Simulation summary

crystal & space group & theory & remark & formation energy per atom [eV per atom] & observed \\
\hline
zirconium titanium tantalum nitride Zr₃Ti₃Ta₂N₂ & Fmmm & DFT-r2SCAN & - & -0.75 & - \\
Mg-Ag-Al compound MgAg₄Al₂ & R3̄m & r2SCAN+rVV10 & doubtful: it includes the strain energy of another functional's geometry & -0.04 & - \\
BaSr₂Zr₂PbO₉ & P3m1 & DFT-PBEsol & - & -2.85 & - \\
Sn2GeBr6 & P-31m & DFT (LDA) & - & -0.96 & - \\
Zr2Co2Au & P4/mbm & DFT-r2SCAN & - & -0.33 & - \\
Ta-Nb-Ru compound TaNb₃Ru₆ & Amm2 & MACE-MPA-0 (machine-learned potential) & - & -0.14 & - \\
Zr-In compound Zr₂In & C2/m & DFT-HSE06 & doubtful: it includes the strain energy of another functional's geometry & -0.30 & - \\
CuGePSe & R3m & OFR2 & doubtful: it includes the strain energy of another functional's geometry & -0.17 & - \\
BaCrO4 & Cmcm & DFT-PBEsol & - & -2.48 & BaCrO4 (Pnma): formation enthalpy = -2.4978 eV/atom (298 K) \\
RhPdAu7 & Imm2 & DFT-r2SCAN & - & 0.03 & - \\
Sc2RuSn & P4/mmm & DFT-HSE06 & doubtful: it includes the strain energy of another functional's geometry & -0.74 & - \\
Lu-Zn-Sn compound LuZnSn₂ & P4/nmm & r2SCAN+SOC & - & -0.38 & - \\
SnSi2Ge3 & Pm & DFT-HSE06 & doubtful: it includes the strain energy of another functional's geometry & 0.06 & - \\
TlInCl6 & C2 & vdW-DF-C09 & - & -1.16 & - \\
Sr-Pt-Zn compound Sr₂PtZn & P2₁/m & N12 & doubtful: it includes the strain energy of another functional's geometry & -0.41 & - \\
Ba-Au-Sn compound Ba₂Au₂Sn & Immm & r2SCAN+D3(BJ) & - & -0.80 & - \\
yttrium iridium oxide Y₅Ir₂O₁₂ & C2/m & DFT-PBEsol & - & -2.70 & - \\
vanadium silver oxide V₂AgO₆ & P1̄ & DFT-PBEsol & - & -1.84 & - \\
LaRhGeO & P4/nmm & MACE-MPA-0 (machine-learned potential) & - & -2.02 & - \\
YLu3Zn4P4O4 & Pm & DFT-PBEsol & - & -1.89 & - \\
Y₄P₃Bi & Pm3̄m & DFT-r2SCAN & - & -1.57 & - \\
Cu-Al compound Cu₇Al₃ & C2/m & r2SCAN+D4 & - & -0.20 & - \\
In₄TeSe₂S & Pm & PET-OMAD-S+D3(BJ) (machine-learned potential) & - & -0.40 & - \\
platinum silver boride Pt₂AgB & R3m & DFT-HSE06 & doubtful: it includes the strain energy of another functional's geometry & -0.20 & - \\